Computed values

- coincidence interface of W(001) with TiN(001), 8:9 supercell match, relative rotation 45°, with the strain (-0.2% and -0.2%) applied to TiN: DFT-r2SCAN (remark: an idealized interface; a lower structure may exist) lowest formation energy of an interfacial W vacancy (against bulk W) 0.55 eV, lowest formation energy of an interfacial W interstitial (against bulk W) 0.88 eV